First-principles data

According to DFT (PBEsol), a Tl₂ZnSnSe₄(1 0 0) slab (space group I4̄2m) (8.0-Å-thick slab) has an electron affinity of 4.81 eV.

According to HSE12, CsCaMnCl₆ (space group C2) (remark: doubtful) has a hole mass (harmonic mean over directions) of 7.162 m_e.

According to rVV10, a two-dimensional structure of SrMgBiI (space group R3̄m) (1-layer-thick film) has an electron affinity of 3.77 eV.

At the PET-OMat-S (machine-learned potential) level, a neutral Zr antisite on the Cr site in ZrCrGe (space group P31m) (27-atom cell, μ_i = μ_i(pure element)) shows a formation energy of -0.06 eV.

According to mBEEF, Ni₅Co₃Cu₃ (space group Cm) has a calculated band gap of 0.00 eV.

According to hybrid DFT (HSE06), a rhombohedral CaC₆(101̄0) slab (5.0-Å-thick slab) (remark: doubtful: it includes the strain energy of another functional's geometry) has a surface energy of 2.69 J/m2.

At the DFT (PBEsol) level, a Zr-for-Ti substitution in TiWNiCu (space group P4mm) (x_Zr = 12.5%) shows a lattice constant a of 2.658 Å, a lattice constant c of 7.569 Å, a mean distance from the doped site to its 12 nearest neighbours of 2.714 Å and a change in volume per atom of 1.203 %.

At the DFT (r2SCAN) level, a rocksalt InAs(1 1 0) slab (8.0-Å-thick slab) shows a density of states within about 0.2 eV of the Fermi level of 0.342 states/eV per atom.

At the hybrid DFT (HSE06) level, a neutral Cu interstitial in RbCu2Br3 (space group Cmcm) (24-atom cell) shows a calculated widest gap near the Fermi level of 1.550 eV, a calculated gap between filled and empty levels of 0.531 eV, a net spin moment of the cell of 1 μB and a largest spin moment on one atom of 0.186 μB.

According to DFT (PBEsol), a thin film exposing the (101) face of VCu₂ (≈10-Å-thick layer, film plane {331} in the underlying cubic frame, outermost Cu exchanged for Au) has a mean distance to the nearest neighbour of 2.463 Å, a height between the outermost atoms of 9.364 Å and a distance from a replaced site to the nearest atom of the rest of the film of 2.664 Å.

According to r2SCAN+SOC, Ta₂WMo₃N₄ (space group P4mm) (remark: doubtful: it includes the strain energy of another functional's geometry) has a formation energy of -0.66 eV/atom.

At the DFT (PBEsol) level, La₃Au₃AsP₂H₃ (space group R3) shows a volume of 17.4 Å³/atom.

According to DFT (r2SCAN), a Ti-for-Zr substitution (site 3 of 3) in Zr₁₀Ga₆C (space group P3̄1m) (x_Ti = 10%) has a density of states within about 0.4 eV of the Fermi level of 0.754 states/eV per atom.

At the DFT (r2SCAN) level, IrCu7 (space group P4/mmm) shows a lattice constant a of 3.640 Å and a lattice constant c of 7.190 Å.

According to DFT (PBEsol), a MoInO₄(0 1 0) slab (space group Cmmm) (6.8-Å-thick slab) (remark: doubtful: the cell isn't fully relaxed) has a work function of 4.75 eV.

According to DFT (r2SCAN), a Mn-for-Cd substitution (site 2 of 3) in ordered Mg₀.₅Cd₀.₅S (space group P3m1) (1 in every 9 substituted) has a substitution energy of -0.63 eV.

At the DFT (PBEsol) level, a neutral Y vacancy in YAlN2 (space group P-4m2) (32-atom cell, from the pure elements) shows a formation energy of 7.25 eV.

At the BLYP level, MgHfZrZn (space group P4mm) shows a density of states within about 0.2 eV of the Fermi level of 0.777 states/eV per atom and a mean Fermi velocity of 3.377 10⁵ m/s.

According to SG4, a (100) film of AuCu2Zn (about 8 Å thick, with Ag for the outermost Au) has a work function of 4.33 eV.

At the DD-r2SCANH level, Pb₅Sn₂Se₂Te₅ (space group Cm) (remark: doubtful: the cell may not be fully relaxed) shows a calculated widest gap near the Fermi level of 0.749 eV and a calculated gap between filled and empty levels of 0.749 eV.

At the DFT (PBEsol) level, Sc6PtSe2 (space group P-62m) shows a bulk modulus of 88 GPa.

At the r2SCAN+SOC level, a Sb-for-Ge substitution in BaAuAl₂Ge (space group I4mm) (1 in every 5 substituted) shows a density of states within about 0.4 eV of the Fermi level of 0.298 states/eV per atom.

According to DFT-LDA, a two-dimensional structure of In₂Te₃ (space group C2/m) (1-layer-thick film) has an ionization energy of 5.03 eV.

According to vdW-DF2, a neutral missing Rh atom in BaPdRhGe₂ (space group I4̄m2) (25-atom cell, μ_i = μ_i(pure element)) (remark: doubtful: it includes the strain energy of another functional's geometry) has a formation energy of 1.11 eV.